Calculated properties

According to r2SCAN, NaBa2La2Zn12 (I4/mmm, #139) has a D_calc of 5.54 g/cc, an energy relative to the most stable decomposition products of 7 meV atom⁻¹, a cohesive energy (E_coh) of 2.10 eV/atom and an electronic density of states at the Fermi level N(EF) of 0.59 per eV per atom.
At the r²SCAN+rVV10 level, GaGe2Te (P-3m1, #164) shows a volume per atom of 26.4 Å3/atom.
According to r2SCAN, Ba4Pt3CuAlSi3 (R3, #146) has a mean formation energy of a set of vacancies of 1.98 eV.
According to r2SCAN, BaLaAuZnSi2 (P3m1, #156) has a formation energy per atom of -0.71 eV/atom.
According to HSE06, CaFeTi(PO4)3 (R3c, #161) has a net magnetic moment μ of 0.00 μB/atom.
At the r²SCAN+rVV10 level, Mg2IrGa (F-43m, #216) shows a bulk modulus B of 121 GPa.
According to r²SCAN+rVV10, Cs4AsO3 (P-3m1, #164) has a formation energy per atom of -1.48 eV/atom.
According to r2SCAN, Sr26SiO27 (R3m, #160) has a D_calc of 4.90 g/cc, an energy relative to the most stable decomposition products of 69 meV atom⁻¹ and a cohesive energy (E_coh) of 5.28 eV/atom.
At the r2SCAN level, TlTi3S6 (C2/m) (remark: the magnetic order is undecided) shows a net magnetic moment μ of 0.08 μB/atom.
At the r2SCAN level, the (211) surface plane of L21 Ru2VGe shows a surface formation energy of 2.15 J m⁻².
According to the study of a defect (r²SCAN, against HSE06's band edges, with one trapped carrier's self-interaction removed), K incorporated on the Ba sublattice (K_{Ba}) in B1 BaSe has a defect formation energy at mid-gap under the most favorable growth conditions of -0.11 eV.
At the r²SCAN+rVV10 level, the (010) surface plane of AcNbO4 (Cmc21, #36) shows a surface formation energy of 0.84 J m⁻².
According to r²SCAN+rVV10, BiMnSbSeS3 (Cmc21, #36) has a volume per atom of 24.1 Å3/atom.
At the r2SCAN level, Zn3GaO4 (I-42m, #121) shows a computed band gap of 0.00 eV.
According to r²SCAN+U, ZnV2O4 (I41/a) has an OH adsorption free energy of -0.61 eV, an OER overpotential of 1.23 V and a reaction Gibbs energy ΔG of the OH-to-O step of 0.80 eV.
At the r2SCAN level, Mn15FeV4N20 (P-4, #81) shows a net magnetic moment μ of 0.33 μB/atom.
According to HSE06, LiAlSi2C3 (Cmc21) has a computed band gap of 3.19 eV.
At the r²SCAN+rVV10 level, the (110) surface plane of ZnInAsSe3 (Pmn21, #31) shows a surface formation energy of 0.37 J m⁻².
According to r2SCAN, the (10-1) surface plane of CeGe7O16 (C2, #5) has a surface formation energy of 1.01 J m⁻².
According to r2SCAN, Y4Hf3O12 (P-1, #2) has a net magnetic moment μ of 0.00 μB/atom.
According to r2SCAN, La2YThN4 (P2/c, #13) has a volume per atom of 17.2 Å3/atom.
According to HSE06, La2Cu2Ti3O10 (Cmce, #64) has a net magnetic moment μ of 0.00 μB/atom.
At the r2SCAN level, K2InCr2HfSe8 (C2/m) shows a bulk modulus B of 39 GPa.
According to HSE06, GeSbSe2Br (R-3m, #166) has a computed band gap of 0.94 eV.
According to r2SCAN, the (110) surface of SrCu9Al4 (I4/mcm) has a surface formation energy of 1.45 J m⁻².
At the a search for surface states (r²SCAN+rVV10) level, ordered Mg0.25Hg0.75Te (P-43m, #215) (remark: a narrow gap among heavy atoms, without spin-orbit coupling) shows a computed in-gap extent of unoccupied surface states below the bulk CBM of 0.00 eV, a computed extent of occupied surface states into the band gap of 0.00 eV and a computed total in-gap energy width of surface states of 0.00 eV.
At the r2SCAN level, Nb5Ga3Al18 (Cmmm, #65) shows a bulk modulus B of 126 GPa.
According to HSE06+D3, CuIn2SbF14 (P-1) has a largest atomic magnetic moment of 1.28 Bohr magnetons, a net magnetization of 0.00 T and an energy by which FM order is favored over the best competing order of -135 meV per magnetic atom.
According to HSE06, Cu2ZnSe2 (P-4m2, #115) has a computed band gap of 0.55 eV.
According to r2SCAN, Ca2MgCu2 (Immm, #71) has a computed band gap of 0.00 eV.
At the r2SCAN level, the (021) surface of TiV2N3 (C2/m) shows a surface formation energy of 2.00 J m⁻².
According to r2SCAN, CsTi3O6 (C2/m) has a bulk modulus B of 78 GPa.